DFT results

AuInGeSe$_{2}$S$_{2}$ in C2, uniaxial strain ∥ [100]: +1.6%, transverse dimensions constant; GLLB-SC; calculated lowest direct bandgap 1.691 eV